Computed values

r2SCAN meta-GGA run on ordered Cs0.5K0.5RbTe in #164 finished: c13 = 5.66 GPa, c33 = 16.15 GPa, c44 = 8.21 GPa, ν_VRH = 0.309, longitudinal wave velocity of the polycrystalline aggregate = 2.368 km/s, S-wave velocity of the polycrystalline material = 1.244 km/s
r2SCAN meta-GGA run on ordered Mg0.25Cd0.25Zn0.5 in #65 (remark: doubtful) finished: mean Fermi velocity ⟨v_F⟩ = 11.73 10⁵ m/s
DFT-LDA run on 1T-platinum disulfide, +1.5% biaxial strain in the (10-10) plane finished: E(ε) − E(0) = 2.939 meV per atom, avg. in-plane stress (+ = tension) = 2.012 GPa
r2SCAN+rVV10 run on TaNiGa in #187 finished: near-Fermi-level density of states (DOS, window half-width ≈ 0.2 eV) = 0.724 states/eV per atom, mean Fermi velocity ⟨v_F⟩ = 2.960 10⁵ m/s